DFT results

At the r²SCAN+rVV10 level, a zero-bias junction of w-Al0.67Sc0.33N(0001) with Ti-terminated TiN(111) on both sides (8 cation planes thick, ordered alloy with zigzag chains of the rarer cation, rock-salt TiN strained to fit the film, single domain, with Ga in place of all the outermost cations at its top interface, polarized toward the top interface, planes counted from the interface that the polarization points away from) (remark: not checked against measurements; the electrode is strained by up to 5.6%; an interface reacted) shows a cation–anion polar displacement along the film normal in cation plane 1 of 0.61 Å, a cation–anion polar displacement along the film normal in cation plane 2 of 0.50 Å, a cation–anion polar displacement along the film normal in cation plane 3 of 0.50 Å, a cation–anion polar displacement along the film normal in cation plane 4 of 0.51 Å, a cation–anion polar displacement along the film normal in cation plane 5 of 0.51 Å and a cation–anion polar displacement along the film normal in cation plane 6 of 0.49 Å.
At the r²SCAN+rVV10 level, a shorted MIM capacitor with a wurtzite Al0.67Sc0.33N(0001) dielectric and Ir(111) electrodes (8 cation planes thick, ordered alloy with zigzag chains of the rarer cation, fcc Ir strained to fit the film, abrupt single-domain model, polarized from bottom to top, with one N vacancy in the outermost layer at the bottom interface, one per 55 Å², neutral cell, planes counted from the interface that the polarization points away from) (remark: not checked against measurements) shows a cation–anion polar displacement along the film normal in cation plane 1 of 0.38 Å, a cation–anion polar displacement along the film normal in cation plane 2 of 0.51 Å, a cation–anion polar displacement along the film normal in cation plane 3 of 0.51 Å, a cation–anion polar displacement along the film normal in cation plane 4 of 0.51 Å, a cation–anion polar displacement along the film normal in cation plane 5 of 0.51 Å and a cation–anion polar displacement along the film normal in cation plane 6 of 0.51 Å.
According to r²SCAN+rVV10, a RuAl(110)/Pca2_1-Hf0.5Zr0.5O2(001)/RuAl(110) heterostructure under short-circuit boundary conditions (8 cation planes thick, ordered alloy, CsCl-type RuAl strained to fit the film, abrupt single-domain model, polarization counted from cubic fluorite, with 1 O added for each outermost cation at its top interface, polarized away from the top interface, planes counted from the interface that the polarization points away from) (remark: not checked against measurements; an electrode reconstructed) has a cation–anion polar displacement along the film normal in cation plane 1 of 0.29 Å, a cation–anion polar displacement along the film normal in cation plane 2 of 0.27 Å, a cation–anion polar displacement along the film normal in cation plane 3 of 0.29 Å, a cation–anion polar displacement along the film normal in cation plane 4 of 0.29 Å, a cation–anion polar displacement along the film normal in cation plane 5 of 0.29 Å and a cation–anion polar displacement along the film normal in cation plane 6 of 0.29 Å.
At the r²SCAN+rVV10 level, (0001)-oriented wurtzite-type ZnO between N-terminated MoN(0001) electrodes at zero bias (8-cation-layer film, MoN (NiAs structure) strained to the film lattice, abrupt monodomain model, polarization pointing from the first layer to the last) (remark: not checked against measurements; an electrode reconstructed) shows a cation–anion polar displacement along the film normal in cation plane 1 of 0.18 Å, a cation–anion polar displacement along the film normal in cation plane 2 of 0.50 Å, a cation–anion polar displacement along the film normal in cation plane 3 of 0.58 Å, a cation–anion polar displacement along the film normal in cation plane 4 of 0.60 Å, a cation–anion polar displacement along the film normal in cation plane 5 of 0.61 Å and a cation–anion polar displacement along the film normal in cation plane 6 of 0.62 Å.